r²SCAN run on silicon dangling-bond defect with one germanium, one oxygen and one silicon neighbor close to the interface of SiO2 on Si0.5Ge0.5(001) strained to the silicon lattice constant, 0.7 Å into the Si0.5Ge0.5 from interface 2, total charge +1, reaction: among the atoms of Si-H + H in a bond of the channel, a step that breaks Si-H and Si-H and forms Si-Si and H-H (remark: one path at one site in one model; a more direct path may be much lower; the same calculation in HSE06 missed its lab check) finished: E(TS) − E(neutral DB) − E(H2, gas) − E(hole at Si0.5Ge0.5 VBM) = 1.15 eV